First-principles data

formula, case, functional, remark, Xe 3d5/2 CLS relative to Xe coordinated to 2 F in an isolated XeF2 molecule [eV], Xe 3d5/2 initial-state shift vs. Xe bound to 2 F in XeF2(g) [eV], final-state term of ΔBE(Xe 3d5/2) vs. gas-phase XeF2 (reference Xe bonded to 2 F) [eV]
bare monoclinic HfO2(001), "Xe atom (bonded to Hf of the surface) of reacted XeF2 (split into Xe (on Hf) and 2 × F (on Hf)), coverage 0.95 per nm²", r2SCAN ΔSCF on r2SCAN+rVV10 geometries, "not checked against measurements; the surface is metastable, as it has a lower form; other products may be lower", -3.93, -2.76, -1.17